Simulation summary

We ran PET-OMAD-S (machine-learned potential) on the (10-10) facet of Hf2CN (No. 164) (film thickness 8.2 Å) and found that its surface energy is 2.34 J/m².
When the (1 1 0) facet of LiRh2As (No. 225) (film thickness 10.3 Å) is calculated with LDA (remark: doubtful: it includes the strain energy of another functional's geometry), the surface energy is 1.33 J/m².
We ran LDA on the (0 0 1) facet of scheelite-type NaO4I (film thickness 5.7 Å) and found that its surface energy is 0.34 J/m².
We ran CHGNet 0.3.0 (machine-learned potential) on the (0 1 0) facet of Ga (No. 64) (film thickness 7.7 Å) and found that its surface energy is 0.22 J/m². Experimentally, Ga (Cmce) has a mean surface energy of 0.77 J/m² (293 K).
We ran LDA on the (11-20) surface of MgZnO2 (P3m1) (6.6 Å film) (remark: doubtful: it includes the strain energy of another functional's geometry) and found that its surface energy is 1.36 J/m².
When the (1 0 0) facet of Al3P2As (No. 31) (film thickness 7.9 Å) is calculated with LDA, the surface energy is 1.03 J/m².
We ran PBE on the (0 0 1) facet of Ni (film thickness 8.7 Å) (remark: doubtful: it includes the strain energy of another functional's geometry) and found that its surface energy is 2.25 J/m². Measurements on Ni (Fm-3m) find a mean surface energy of 1.73 J/m².
We ran rigid-ion Morse (force field) on the (0 0 1) facet of ordered Ge0.5Si0.5O2 (No. 14) (film thickness 4.7 Å) and found that its surface energy is 1.69 J/m².
When the (11-20) surface of WC-type NbN (P-6m2) (10.3 Å film) is calculated with PBEsol, the surface energy is 3.21 J/m².
When the (0 0 1) facet of KF (No. 225) (film thickness 10.8 Å) is calculated with PBE+D3(BJ) (remark: doubtful: it includes the strain energy of another functional's geometry), the surface energy is 0.32 J/m².
When the (0 0 1) facet of marcasite-type CrSb2 (film thickness 4.7 Å) is calculated with PBEsol, the surface energy is 0.86 J/m².
When the (0 1 0) facet of TiTaAl4 (No. 38) (film thickness 7.9 Å) is calculated with PBE, the surface energy is 1.96 J/m².
When the (0 0 1) facet of CdSb-type ZnAs (film thickness 3.8 Å) is calculated with rev-vdW-DF2 (remark: doubtful: it includes the strain energy of another functional's geometry), the surface energy is 0.63 J/m².
We ran PBE on the (110) surface of HgTe (F-43m) (11.5 Å film) (remark: doubtful: it includes the strain energy of another functional's geometry) and found that its surface energy is 0.11 J/m².
When the (1 1 0) facet of C-type Lu2Si2O7 (film thickness 10.6 Å) is calculated with PW91 (remark: doubtful: it includes the strain energy of another functional's geometry), the surface energy is 1.06 J/m².
When the (111) surface of Cu2O (Pn-3m) (5.0 Å film) is calculated with LDA, the surface energy is 1.23 J/m².